Computed values

With rev-vdW-DF2, we obtain for the reaction SiI2N(C(CH3)(NCH(CH3)2))(CH(CH3)2)* → SiIN(C(CH3)(NCH(CH3)2))(CH(CH3)2)* + I* on Ni/Si-terminated NiSi(010) (axes b < a < c) (remark: this method missed its lab check) a transition-state energy relative to the adsorbed reactant of 0.05 eV. With RPBE//rev-vdW-DF2, we obtain for the reaction Ru(CH2CHCH2)2(cod)* → Ru(CH2CHCH2)(cod)* + CH2CHCH2* on Ru(0001) precovered with 10.1 H per nm² (1.59 nm² cell, cod: 1,5-cyclooctadiene) (remark: the search may have missed a lower arrangement of the layer; the reactant is unbound in this method, so this means little) a transition-state energy relative to the adsorbed reactant of 0.63 eV. With r²SCAN+rVV10//rev-vdW-DF2, we obtain for the reaction Ni(tmeda)Cl2* → Ni(tmeda)Cl* + Cl* on Al-terminated Ni2Al3(10-11) (tmeda: tetramethylethylenediamine) (remark: the same calculation in rev-vdW-DF2 missed its lab check; may be bound too weakly, as this method favours another spin; it probably has a faster way to split) a transition-state energy relative to the adsorbed reactant of 0.04 eV and a transition-state energy relative to the gas-phase reactant of -4.43 eV. Calculations on the reaction SiHI* → SiI* + H* on Co/Si-terminated CoSi2(110) with optB88-vdW//rev-vdW-DF2 (remark: the same calculation in rev-vdW-DF2 missed its lab check) yield a transition-state energy relative to the adsorbed reactant of 0.30 eV. With rev-vdW-DF2, we obtain for the reaction MoH2Cp2* → MoHCp2* + H* on Mo(110) (remark: this method missed its lab check; an adsorbate's ring lies on the surface, and has nearly left its metal; it probably has a faster way to split) a transition-state energy relative to the adsorbed reactant of 0.12 eV. Calculations on the elementary step SiH₂Br₂* + * → SiH₂Br* + Br* on Mo₅Si₃(110) with Si termination with optB88-vdW//rev-vdW-DF2 (remark: the same calculation in rev-vdW-DF2 missed its lab check; it probably has a faster way to split) yield a transition-state energy relative to the adsorbed reactant of 0.61 eV and a transition-state energy relative to the gas-phase reactant of -0.77 eV. With optB88-vdW//rev-vdW-DF2, we obtain for Al(CH₃)Br* → Al(CH₃)* + Br* on the Al-terminated D0₂₃ ZrAl₃(110) surface (remark: the same calculation in rev-vdW-DF2 missed its lab check) a transition-state energy relative to the adsorbed reactant of 0.07 eV. Calculations on the reaction SiBr3CH3* → SiBr2CH3* + Br* on Si-terminated hexagonal MoSi2(10-11) with rev-vdW-DF2 (remark: this method missed its lab check; the surface itself rearranges) yield a transition-state energy relative to the adsorbed reactant of 0.73 eV and a transition-state energy relative to the gas-phase reactant of 0.17 eV.